Task: estimate the DFT (PBE) result for CoNiGeSi (space group P21).
Answer: volume 12 Å³/atom